Computed values

crystal & symmetry & case & method & remark & result \\
\hline
Pca2_1 HfO$_{2}$ (101) slab in vacuum (8 cation layers) & - & polar axis along c, 1×2 cell, F⁻ adsorption on the positive face and F-for-O substitution on the negative face, 1 of each per 73 Å² cell & r²SCAN+rVV10 & not checked against measurements & polar displacement in the middle of the film as a fraction of the bulk value, along the bulk displacement direction 83 %; in-plane polar displacement of cations relative to anions at the film centre (magnitude) 0.187 Å; polar displacement of cations relative to anions at the film center, toward the positive surface 0.150 Å \\
MgCp2 adsorbed on bare amorphous InGaZnO4 & - & coverage 0.86 per nm², reacted: split into MgC5H5 (on O and Zn) and C5H5 (on In), 5 Mg-C bonds opened & rev-vdW-DF2//r²SCAN+rVV10 & not checked against measurements; one small patch, and a learned potential made the glass; other products may be lower & reactive chemisorption energy, gas-phase reference (negative = exothermic) -2.97 eV \\
an O vacancy near the interface of amorphous HfO2 on monolayer WSe2 & - & 2.0 Å into the amorphous HfO2 from interface 1, total charge 0, reaction: the O vacancy + H2 → 2 H on its cations & HISS & one path at one site in one model; the start was held apart, and is no minimum; the H2 is bound to the site; not checked against measurements & energy of the final state relative to the initial state -2.00 eV \\
the gas-phase reaction Hf(CH3)2Cp2 → Hf(CH3)Cp2 + CH3 & - & - & a collision-limit estimate on ωB97M-V//PBE0-D3(BJ) with Lindemann falloff & not checked against measurements & lg(k$_{upper}$ / s⁻¹) at 300 °C, 100 Pa of N$_{2}$ -7.5 \\
amorphous In-Ga-Zn-O (In:Ga:Zn = 5:1:6) & - & In atom (with a share of the trapped electrons; neighbours O at 2.12, 2.12 and 2.20 Å; nearest metal In at 2.79 Å; 2.3 Å from the defect) at an O vacancy holding one H (charge -1; as H on metal; the missing O was bonded to 2 In and 2 Zn; nearest metals Zn at 2.0 Å, Zn at 2.1 Å, In at 2.1 Å, In at 2.3 Å and In at 3.7 Å) & r²SCAN ΔSCF & not checked against measurements; a learned potential made the glass; metals trap two of the electrons, and in HSE06 such forms are almost never as stable as charge +1; includes a lasting rearrangement of the glass; without the cell's charged background, about 0.2 eV higher per unit of positive charge & XPS chemical shift ΔE$_{b}$ of the In 3d level relative to its mean in the defect-free film -0.06 eV \\
gas-phase dissociative electron attachment e⁻ + GaMe2(CH2tBu) → GaMe(CH2tBu) + CH3⁻ & - & - & PBE0-D3(BJ)//ωB97X-D3(BJ) & not checked against measurements & thermochemical threshold E$_{th}$(0 K) 3.16 eV \\
cubic platinum & Fm-3m & B bound to a monovacancy, relative to the vacancy-free host, B adjacent to 5 Pt, B$_{2}$H$_{6}$ as B source and H$_{2}$ as by-product & RPBE on rescaled r²SCAN geometries & not checked against measurements; run without spin, though r2SCAN would give the crystal moments & solution energy without ZPE correction 0.11 eV; ΔE$_{sol}$ (with r2SCAN ZPE correction) -0.21 eV \\
Ru(DMPD)(EtCp)/N$_{2}$O thermal ALD process for Ru on Ru(0001) & - & doses: 10 Pa for 2 s then 100 Pa for 10 s, with 5 s purges, dmpd: 2,4-dimethylpentadienyl & a mean-field microkinetic model on r²SCAN+rVV10//rev-vdW-DF2 (worse than guessing on published processes) & this model missed its lab check; the model has no sink for the precursor's carbon, so any that stays limits growth; no growth of Ru, with solid C favoured; that may be false, as this functional puts deposition too far uphill & net areal density of Ru atoms added per cycle at 100 °C 0.00 atoms/nm²; net areal density of Ru atoms added per cycle at 200 °C 0.00 atoms/nm² \\
AlN(0001), with three F for every four top Al atoms & - & etch step *AlF2 + HCl(g) → *AlF2-Cl + H (on 1 N) (HCl splitting its H-Cl bond), lateral cell area of 1.00 nm² & HSE06-D3(BJ)//r²SCAN+rVV10 & not checked against measurements; other bonds change too; the polar slab has an unscreened field; the product isn't quite the equation's & energy change from the separated reactants to the product -0.80 eV \\
amorphous In-Ga-Zn-O (In:Ga:Zn = 1:3:6) & - & O atom (neighbours Ga at 1.85 Å (which has 4 O), Zn at 2.00 Å (4 O), Zn at 2.03 Å (3 O), In at 2.32 Å (5 O); 2.37 Å from the defect) at an O vacancy holding one H (charge -1; as H on metal; the missing O was bonded to 2 Ga and 2 Zn; nearest metals Ga at 1.8 Å, Ga at 2.2 Å, Zn at 2.4 Å, Zn at 2.6 Å and Zn at 2.9 Å) & DFT-r2SCAN & not checked against measurements; a learned potential made the glass; metals trap two of the electrons, and in HSE06 such forms are almost never as stable as charge +1; without the cell's charged background, about 0.2 eV higher per unit of positive charge; with the core hole its sign may differ & O 1s BE shift (initial state only) vs. mean O BE of the defect-free film 0.20 eV; initial-state O 1s core-level binding energy shift relative to the same atom in the defect-free structure -0.53 eV \\
CH* on CHC-precovered Rh(111), 3.0 CHC nm⁻² & - & simulation cell of 1.01 nm² in the surface plane & optB88-vdW//rev-vdW-DF2 & the same calculation in rev-vdW-DF2 missed its lab check on clean surfaces & formation energy relative to CH$_{4}$(g) and H$_{2}$(g) 0.72 eV; change in adsorption energy relative to the clean surface (positive = weaker binding) 0.06 eV \\
atomic F adsorbed on Ni-terminated δ-Ni2Si(100) (axes b < a < c) & - & - & detailed balance with unit sticking on RPBE//rev-vdW-DF2 & the same calculation in rev-vdW-DF2 missed its lab check on binding energies & log10(k$_{d}$/s⁻¹) for desorption at 200 °C -30.5; log10(k$_{d}$/s⁻¹) for desorption at 300 °C -22.7; log10(k$_{d}$/s⁻¹) for desorption at 400 °C -17.2 \\
SiH$_{3}$SiHSiH$_{3}$ adsorbate on the Si termination of hexagonal MoSi$_{2}$(10-11) & - & - & rev-vdW-DF2 & some starts fell apart, so it may be short-lived & nearest-neighbor distance from adsorbate Si to surface Si 2.33 Å; smallest bond length between Si of the adsorbate and Mo of the surface 2.82 Å; smallest bond length between H of the adsorbate and Mo of the surface 1.88 Å; maximum Si–H bond distance in the adsorbate 1.63 Å; maximum Si–Si bond distance in the adsorbate 2.36 Å \\
7 at.% F-doped silica glass (SiOF) modeled as Si$_{36}$F$_{8}$O$_{68}$ & - & reaction Si-F + HF → Si-F + HF of one molecule with one Si-F bond, at one 1.59 Å bond picked for a low product, with the attacked Si bonded to 1 F and 3 O, and the leaving F to 1 Si, at the transition state & r²SCAN+rVV10 & the glass is a bond-switching model & magnitude of the imaginary frequency with all other glass atoms fixed 414 cm-1; distance between the attacked Si and the leaving F 1.91 Å; interatomic distance from the attacked Si center to the F of the reacting molecule 1.89 Å; separation of the migrating hydrogen from the molecule-derived fluorine 1.17 Å; leaving F–transferred H separation 1.14 Å \\
α-tungsten & - & (001)-oriented single crystal, current direction [100], completely diffuse boundary scattering at the surfaces & r²SCAN + a Boltzmann size-effect model & not checked against measurements & line resistivity at 295 K (5 nm CD, aspect ratio 1) 24.6 μΩ·cm; line resistivity at 295 K (10 nm CD, aspect ratio 1) 15.2 μΩ·cm; line resistivity at 295 K (20 nm CD, aspect ratio 1) 10.1 μΩ·cm \\
aqueous-phase B–O bond scission by OH⁻ in the borosilicate glass model cluster [B(OH)$_{2}$F-OSiH$_{3}$]⁻ & - & with 3 extra water molecules treated explicitly, 1 mol L⁻¹ etchant, via a dissociative pathway & r²SCAN-D4/SMD//B3LYP-D4 & this method missed its lab check; continuum solvation is poor at so high a charge & largest free energy barrier at 25 °C measured from the reactants or any preceding minimum 63.8 kJ mol⁻¹; log10 k (Eyring, per bond, k in s⁻¹, 25 °C, 1 M etchant) 1.6 \\
clean (10-10)-oriented slab of wurtzite ZnO & - & top Zn atom (originally bonded to 3 O) carrying 2 Cl and 2 CH3CN (the surface has 2 H on its O atoms), lateral cell area of 1.34 nm² & r²SCAN+rVV10 & a state may be metastable & q$_{Bader}$(Zn) 1.34 e; total ligand charge by Bader partitioning -1.18 e; outward displacement of the Zn atom 2.33 Å; shortest bond distance from the Zn atom to the surface 1.95 Å; number of unbroken bonds between the Zn atom and the surface 1 \\
amorphous Al2O3 with 7.2 F per nm² & - & C atom (bonded to 3 H and O) of intact adsorbed MeOH, coverage 0.90 per nm² & HSE06 ΔSCF on r²SCAN+rVV10 geometries & not checked against measurements; one small patch, and a learned potential made the glass; the surface is metastable, as it has a lower form & C 1s binding energy shift relative to C bonded to 3 H and O in gas-phase methanol 1.21 eV \\
first intermediate in the aqueous cleavage of the Si-O bond of Si(OH)3-OSn(OH)3 (a cluster model of a silicate of Sn) by water (helped by H3PO4) & - & 3 further explicit waters, etchant at 1 mol/L, associative path; at this point: adduct & ωB97M-V/SMD//B3LYP-D4 & - & Si(central)–O(leaving) Wiberg index 0.72; q$_{IAO}$(central Si) 1.87 e; IAO charge on the leaving O -1.01 e \\
subsurface interstitial O under the Si-terminated MnP-type RhSi(011) surface & - & axes b < a < c, 1.3 O atoms/nm², most stable site up to 2.15 Å deep & rev-vdW-DF2 & - & O vibrational frequency (lowest of three modes, frozen lattice) 232 cm-1; median of the three oxygen vibration frequencies in the rigid-lattice approximation 618 cm-1; highest of three vibrational eigenfrequencies with only the O atom free to move 642 cm-1 \\
tetragonal calcium nickel phosphide (CaNi$_{2}$P$_{2}$) & I4/mmm & - & r²SCAN + SOC & not checked against measurements & spin-summed Fermi surface area 24.8 Å⁻²; mean Fermi velocity v$_{F}$ 5.47 ×10⁵ m/s; density of states at the Fermi level 0.407 states/(eV atom) \\
cubic gallium arsenide & F-43m & sheared along [11-2] on the (111) plane with hydrostatic pressure held at 8 GPa, remaining stresses relaxed, stress and strain referenced to the hydrostatically compressed crystal & DFT-PBEsol & - & Cauchy shear stress at 1.4% shear strain 0.49 GPa; Cauchy shear stress at 3.5% shear strain 1.18 GPa; Cauchy shear stress at 7% shear strain 2.18 GPa; Cauchy shear stress at 10.5% shear strain 2.99 GPa; Cauchy shear stress at 14% shear strain 3.62 GPa; Cauchy shear stress at 17.5% shear strain 4.01 GPa \\
atomic F adsorbed on fluorinated hexagonal La2O3(0001), with 15.0 F per nm² & - & adsorbate density 0.83 nm^-2 & ωB97M-V//r²SCAN+rVV10 & not checked against measurements; one of several forms of this termination; the surface is metastable, as it has a lower form; a bond of the surface opens & E$_{ad}$ (negative values indicate attraction to the surface) -2.84 eV; E$_{ad}$ referenced to 0.5 F$_{2}$ -2.02 eV \\
interstitial hydrogen in amorphous indium gallium zinc oxide (In:Ga:Zn = 3:2:1) & - & site-averaged value & HISS + transition-state theory with r²SCAN prefactors & a learned potential made the glass; not checked against measurements; in r2SCAN it would probably ionise first at some sites & order of magnitude (log10) of the per-second rate of the lowest-barrier H hop among the metals at 100 °C, charge state -1 2.2; order of magnitude (log10) of the per-second rate of the lowest-barrier H hop among the metals at 250 °C, charge state -1 5.2; order of magnitude (log10) of the per-second rate of the lowest-barrier H hop among the metals at 400 °C, charge state -1 7.0 \\